DFT results

At the r²SCAN level, recoil-free γ-ray resonance absorption by antimony-121 in Nb3O13Sb3 [Cm] shows a site-averaged isomer shift δ_IS (rel. to InSb) of 0.06 mm/s.
At the r2SCAN+rVV10 level, the 121Sb Mössbauer spectrum of SrCaSb2As2 [Pm] shows a site-averaged isomer shift δ_IS (rel. to InSb) of -1.28 mm/s.
According to r²SCAN, recoil-free γ-ray resonance absorption by antimony-121 in IrPtSb4 [P2_1/c] has a site-averaged isomer shift δ_IS (rel. to InSb) of -0.22 mm/s.
According to r²SCAN, the 121Sb Mössbauer spectrum of Cs2Sb3O(PO4)3 [P-1] has a site-averaged isomer shift δ_IS (rel. to InSb) of -5.09 mm/s.
At the r2SCAN+rVV10 level, recoil-free γ-ray resonance absorption by antimony-121 in GaSb4Te7 [P-3m1] shows a site-averaged isomer shift δ_IS (rel. to InSb) of -5.88 mm/s.
According to r²SCAN, recoil-free γ-ray resonance absorption by antimony-121 in CuNi3Sb4Sr2 [P-4m2] has a site-averaged isomer shift δ_IS (rel. to InSb) of 0.86 mm/s.
According to r²SCAN, recoil-free γ-ray resonance absorption by antimony-121 in HfRh2Sb2Zr [Pm] has a site-averaged isomer shift δ_IS (rel. to InSb) of 2.60 mm/s.
At the r2SCAN+rVV10 level, recoil-free γ-ray resonance absorption by antimony-121 in In2K3Sb3 [Cmcm] shows a site-averaged isomer shift δ_IS (rel. to InSb) of -0.10 mm/s.
At the r²SCAN level, the 121Sb Mössbauer spectrum of Ti10CuSb5 [I422] shows a site-averaged isomer shift δ_IS (rel. to InSb) of 2.36 mm/s.
According to r2SCAN+rVV10, recoil-free γ-ray resonance absorption by antimony-121 in ClSb2Te [R-3m] has a site-averaged isomer shift δ_IS (rel. to InSb) of -5.24 mm/s.
According to r²SCAN, the 121Sb Mössbauer spectrum of La2Ni3RuSb4 [P-4m2] has a site-averaged isomer shift δ_IS (rel. to InSb) of 1.29 mm/s.
At the r²SCAN level, the 121Sb Mössbauer spectrum of Hf2TiNi4Sb4 [I-42m] shows a site-averaged isomer shift δ_IS (rel. to InSb) of 2.32 mm/s.
According to r²SCAN, recoil-free γ-ray resonance absorption by antimony-121 in CaPd6Sb4 [P-6m2] has a site-averaged isomer shift δ_IS (rel. to InSb) of 0.94 mm/s.
At the r2SCAN+rVV10 level, the 121Sb Mössbauer spectrum of Y5BiSb4 [Immm] shows a site-averaged isomer shift δ_IS (rel. to InSb) of 1.48 mm/s.
According to r²SCAN, recoil-free γ-ray resonance absorption by antimony-121 in O24P6Sb2Ti3 [R3] has a site-averaged isomer shift δ_IS (rel. to InSb) of -6.92 mm/s.
At the r2SCAN+rVV10 level, recoil-free γ-ray resonance absorption by antimony-121 in Ag3Ba2PdSb4 [P-4m2] shows a site-averaged isomer shift δ_IS (rel. to InSb) of -0.33 mm/s.